First-principles data

With r²SCAN+D3(BJ), we obtain for Mo$_{3}$S$_{6}$Te$_{2}$Ti (P3m1) (+1.6% biaxial strain in the (0001) plane) a density of states within about 0.4 eV of the Fermi level of 0.230 states/eV per atom, an energy relative to the unstrained cell of 6.649 meV/atom and a mean in-plane stress, positive in tension of 3.439 GPa.
Calculations on GaIn$_{3}$Mg$_{12}$Zn$_{2}$ (P$\bar{6}$) with HSE06 hybrid DFT yield a density of states within about 0.4 eV of the Fermi level of 0.344 states/eV per atom.
Calculations on C$_{8}$CrTa$_{4}$WZr$_{2}$ (P$\bar{1}$) (-3% biaxial strain in the (001) plane) with r2SCAN meta-GGA yield a density of states within about 0.4 eV of the Fermi level of 0.273 states/eV per atom, a spin polarisation near the Fermi level of -4.06 %, a largest spin moment on one atom of 2.226 μB, an energy relative to the unstrained cell of 42.65 meV/atom and a mean in-plane stress, positive in tension of -21.04 GPa.
Calculations on Cr$_{2}$MoZn$_{12}$ (I4/m) with MVS yield a density of states within about 0.4 eV of the Fermi level of 0.393 states/eV per atom, a spin polarisation near the Fermi level of -10.76 % and a largest spin moment on one atom of 3.752 μB.
Calculations on HfMn2Ni9 (P4/mmm) with HSE06 hybrid DFT yield a density of states within about 0.4 eV of the Fermi level of 0.253 states/eV per atom, a spin polarisation near the Fermi level of -26.82 % and a largest spin moment on one atom of 3.972 μB.
Calculations on BiTe (F$\bar{4}$3m) with r2SCAN meta-GGA yield a density of states within about 0.4 eV of the Fermi level of 0.817 states/eV per atom and an energy relative to the rocksalt structure of 297.7 meV/atom.
With r2SCAN meta-GGA, we obtain for Hg$_{2}$Pb$_{6}$SSe$_{6}$Te (I4mm) a density of states within about 0.4 eV of the Fermi level of 0.209 states/eV per atom.
With DFT (PBEsol), we obtain for ZrMn2Cu3 (P4/mmm) (on the lattice of ZrMn2Zn3) a density of states within about 0.4 eV of the Fermi level of 0.965 states/eV per atom and a largest spin moment on one atom of 3.543 μB.
Calculations on CrWB8 (Pmn21) (at 4 GPa) with DFT (PBEsol) yield a density of states within about 0.4 eV of the Fermi level of 0.115 states/eV per atom.
Calculations on YMn2Co2 (I4/mmm) (-1% biaxial strain in the (110) plane) with r2SCAN meta-GGA (remark: doubtful) yield a density of states within about 0.4 eV of the Fermi level of 0.570 states/eV per atom, a largest spin moment on one atom of 3.403 μB, an energy relative to the unstrained cell of 2.163 meV/atom and a mean in-plane stress, positive in tension of -2.208 GPa.
Calculations on InNiY (Pnma) with MS0 yield a density of states within about 0.4 eV of the Fermi level of 0.611 states/eV per atom.
With r2SCAN meta-GGA, we obtain for MnFeCo3Ni3 (C2/m) a density of states within about 0.4 eV of the Fermi level of 0.717 states/eV per atom, a spin polarisation near the Fermi level of -52.30 % and a largest spin moment on one atom of 3.246 μB.
With r2SCAN meta-GGA, we obtain for Au$_{8}$InPd$_{2}$Sn (P$\bar{1}$) a density of states within about 0.4 eV of the Fermi level of 0.304 states/eV per atom.
Calculations on AsGa$_{4}$N$_{2}$P (P3m1) (P3m1 order with 30% unlike pairs) with r2SCAN meta-GGA yield a density of states within about 0.4 eV of the Fermi level of 0.061 states/eV per atom and an energy relative to the P3m1 order with 40% unlike pairs of -11.11 meV/atom.
Calculations on half-Heusler DyNiSb with DFT (PBEsol) yield a density of states within about 0.4 eV of the Fermi level of 2.021 states/eV per atom, a spin polarisation near the Fermi level of -90.87 % and a largest spin moment on one atom of 4.741 μB.
With WC, we obtain for Nb2MoSe8 (C2/m) a density of states within about 0.4 eV of the Fermi level of 0.564 states/eV per atom.
With AM05, we obtain for HfMoS$_{8}$Sn$_{2}$ (C2/m) a density of states within about 0.4 eV of the Fermi level of 0.460 states/eV per atom.
With PBEsol+D3(BJ), we obtain for SbSe$_{2}$ (Pa$\bar{3}$) a density of states within about 0.4 eV of the Fermi level of 0.824 states/eV per atom.
Calculations on As$_{2}$Bi$_{3}$SbY$_{6}$ (C2/m) (-4.5% uniaxial strain along [100]) with r2SCAN meta-GGA yield a density of states within about 0.4 eV of the Fermi level of 0.129 states/eV per atom, an energy relative to the unstrained cell of 27.34 meV/atom and a uniaxial stress, positive in tension of -6.915 GPa.
With DFT-LDA, we obtain for Mn4SnSe8 (R-3m) (spins alternating (10-10) planes) a density of states within about 0.4 eV of the Fermi level of 0.557 states/eV per atom, a spin polarisation near the Fermi level of 4.60 % and a largest spin moment on one atom of 3.547 μB.
Calculations on In$_{7}$NSb$_{6}$ (R3m) with r2SCAN meta-GGA yield a density of states within about 0.4 eV of the Fermi level of 0.122 states/eV per atom.
With optPBE-vdW, we obtain for Mo$_{3}$S$_{7}$TeZr (Pm) (on the lattice of Mo3VS7Te) a density of states within about 0.4 eV of the Fermi level of 0.413 states/eV per atom.
Calculations on Ba$_{2}$Fe$_{3}$O$_{9}$Sr (P$\bar{3}$m1) (+1.5% shear strain between [11-20] and [1-100]) with r2SCAN meta-GGA (remark: doubtful: the cells may differ in a second way, such as a distortion that only some of them made, so their differences needn't come from the stated change) yield a density of states within about 0.4 eV of the Fermi level of 0.143 states/eV per atom, a spin polarisation near the Fermi level of 35.59 %, a largest spin moment on one atom of 3.339 μB, an energy relative to the unstrained cell of 0.061 meV/atom and a shear stress of 1.339 GPa.
Calculations on Al$_{4}$Au$_{3}$IrTa$_{4}$ (Amm2) (at 10 GPa) with DFT-LDA yield a density of states within about 0.4 eV of the Fermi level of 0.535 states/eV per atom.